DFT results

## Zn5AgLa2 (space group Cmcm, #63)
r2SCAN results
energy of formation: -0.34 eV/atom

## K3Ca2MoO6 (space group C2/m)
r²SCAN+U results
energy of formation: -2.39 eV/atom